Simulation summary

| Formula | Case | Method | Remark | ΔE$_{B}$(Ti 2p3/2) relative to the substrate line [eV] |
|---|---|---|---|---|
| clean TiN(100) | surface Ti atom (bonded to 5 N, and to Si of the adsorbate; level with the adsorbate-free surface's top heavy atom) beside intact adsorbed SiH2I2, coverage 0.86 per nm² | PBEsol ΔSCF on r2SCAN+rVV10 geometries | its lab check passed, but had no case like this; partly dissociated, with a bond stretched by over 18% | 0.04 |